First-principles data

orthorhombic disilver chromate was studied in HSE06 with spin-orbit coupling where it matters, over all directions, where its effective mass of electrons equals 4.45 m_0.

double perovskite Ba2MgUO6 was studied in HSE06 with spin-orbit coupling where it matters, over all directions (remark: or more), where its effective mass of electrons equals 50.00 m_0.

Sc3GaO6 (R-3) was studied in HSE06 with spin-orbit coupling where it matters, over all directions, where its effective mass of electrons equals 3.08 m_0.

Within HSE06 with spin-orbit coupling where it matters, over all directions, CdCN2 (R-3m) is found to have an effective mass of electrons of 0.68 m_0.

BaMgO2 (Cmcm, No. 63) was studied in HSE06 with spin-orbit coupling where it matters, over all directions, where its effective mass of electrons equals 0.55 m_0.

Within HSE06 with spin-orbit coupling where it matters, over all directions, barium metaniobate (BaNb2O6) (Pbam, No. 55) is found to have an effective mass of electrons of 1.16 m_0.

Y2Te5O13 (P-1, No. 2) was studied in r2SCAN, without spin-orbit coupling, over all directions, where its effective mass of electrons equals 2.07 m_0.

cubic lanthanum aluminium oxide (Pm-3m, No. 221) was studied in HSE06 with spin-orbit coupling where it matters, over all directions, where its effective mass of electrons equals 0.47 m_0.

Within r2SCAN+rVV10, Ca2GdRuO6 (C2/m, No. 12) is found to have an effective mass of electrons of 0.86 m_0.

Within r2SCAN, over all directions, TiGeTe4 (Cmc21) is found to have an effective mass of electrons of 0.54 m_0.

HgAl2Se2 (R-3m, No. 166) was studied in r2SCAN, over all directions, where its effective mass of electrons equals 0.34 m_0.

Sn8O8(TeO4)(SO4)7 (C2, No. 5) (carriers: electrons) was studied in HSE06 with spin-orbit coupling where it matters, over all directions, where its effective mass of electrons equals 0.94 m_0.

HfGe2O6 (P42/mnm) was studied in HSE06 with spin-orbit coupling where it matters, over all directions, where its effective mass of electrons equals 0.38 m_0.

Within r2SCAN+rVV10, without spin-orbit coupling, over all directions, Li4Sr3Si2N6 (C2/m, No. 12) is found to have an effective mass of electrons of 0.74 m_0.

Within HSE06 with spin-orbit coupling where it matters, over all directions, ZnBeGe2N4 (Pmn21) is found to have an effective mass of electrons of 0.28 m_0.

Within HSE06 with spin-orbit coupling where it matters, over all directions, ordered In1.5Al0.5O3 (R-3, No. 148) is found to have an effective mass of electrons of 0.27 m_0.

Within r2SCAN+rVV10, zinc monoselenide (ZnSe) (P6_3mc, No. 186) is found to have an effective mass of electrons of 0.13 m_0. Measurements on ZnSe (cubic, F-43m) find an electron mass of 0.16 m_e.

Within DFT-r2SCAN, CdZn2S3 (Cc, No. 9) is found to have an effective mass of electrons of 0.19 m_0.

ZnTa2O6 (Imm2) was studied in HSE06 with spin-orbit coupling where it matters, over all directions, where its effective mass of electrons equals 0.90 m_0.

Within r2SCAN+rVV10, silver bismuth tungstate (AgBiW2O8) (C2/m, No. 12) is found to have an effective mass of electrons of 1.89 m_0.

Within HSE06 with spin-orbit coupling where it matters, over all directions, Ca2Sn3O8 (C2/m, No. 12) is found to have an effective mass of electrons of 0.38 m_0.

Within r2SCAN, without spin-orbit coupling, over all directions, HgBeS2 (I-42d, No. 122) is found to have an effective mass of electrons of 0.26 m_0.

NaLi2AsO4 (Pmn21) was studied in r2SCAN+rVV10, without spin-orbit coupling, over all directions, where its effective mass of electrons equals 0.53 m_0.

Within DFT-r2SCAN, β-NaFeO2-type cadmium germanium nitride is found to have an effective mass of electrons of 0.16 m_0.